Calculated properties

## wurtzite aluminum nitride (P63mc, no. 186), O-on-N substitution
DD-RSH-CAM results
remark: this charge state isn't settled
r_min(O–Al), charge state q = -1: 1.74 Å
off-centre displacement of the O atom at charge -1: 0.90 Å

## pristine (010) facet of Pnma NiSi (smallest lattice constant b), C atom (in CH3S; bonded to 3 H and S) of reacted MeSH (split into CH3S (on Si) and H (on Si)), at a coverage of 0.89/nm²
r2SCAN+rVV10 results
remark: the thin slab distorts; the surface is metastable, as it has a lower form; other products may be lower
interatomic distance between bonded C and H atoms: 1.09 Å
interatomic distance between bonded C and S atoms: 1.82 Å
vertical position with respect to the top non-H surface atom prior to adsorption: 2.8 Å

## Co (P63/mmc), free-standing 0.87 nm diameter [2-1-10] nanowire, 14 atoms per repeat, 300 K, current along the wire, by projection on atomic spheres
DFT-PBEsol results
G_undercoordinated/G_total (ballistic): 75.0 %

## reaction 4 Zn(C2H5)2(g) + MoBr4(g) → Mo(s) + 4 Zn(C2H5)Br(g) + 4 C2H4(g) + 2 H2(g)
rev-vdW-DF2 results
remark: this method missed its lab check, putting depositions too far uphill
electronic contribution to the reaction energy: -0.25 eV
Δ_rG at 200 °C, p_i = 1 bar for every gas: -3.97 eV
Δ_rG at 300 °C, p_i = 1 bar for every gas: -4.63 eV
Δ_rG at 400 °C, p_i = 1 bar for every gas: -5.28 eV

## O2 molecule at an interstitial site in amorphous InGaZnO with an In:Ga:Zn ratio of 1:2:1
HISS results
remark: a learned potential made the glass; not checked against measurements, and a related check on crystals missed
(0/-2) transition level SD over void-adjacent sites: 0.19 eV
(0/-1) transition level SD over void-adjacent sites: 0.30 eV
(-1/-2) transition level SD over void-adjacent sites: 0.23 eV

## gas-phase dissociative ionization e⁻ + Cu(nacnac)(CO) → Cu(CO) + nacnac⁺ (rearranged) + 2 e⁻, nacnac: N,N'-dimethyl-2,4-pentanediiminato
B2GP-PLYP-D3(BJ)//ωB97X-D3(BJ) results
remark: not checked against measurements
thermodynamic threshold energy at 0 K: 9.21 eV

## reaction H2O2 + GeH(OH)2(SiH3) → H2O + GeH(OH)2(OSiH3) in aqueous solution, 1 M undissociated species in pure water, implicit solvent only
ωB97M-V/SMD//B3LYP-D4 results
remark: checked against only a few measurements
free energy of reaction ΔG_r (T = 25 °C): -454.6 kJ/mol
electronic reaction energy: -469.9 kJ/mol

## beta-silicon nitride (P63/m, no. 176), C–Al complex (C_Si–Al_Si), charge state -1
DFT (r2SCAN) results
Bader charge of one N atom 0.8 Å from the defect center: -1.82 e
Bader charge of one N atom 1.8 Å from the defect center: -1.85 e
q_Bader(N) averaged over 2 atoms 2.5 Å from the defect center: -2.32 e
Bader charge of one Si atom 2.5 Å from the defect center: 3.07 e
q_Bader(N) averaged over 2 atoms 2.6 Å from the defect center: -1.84 e
Bader charge of one N atom 3.1 Å from the defect center: -2.31 e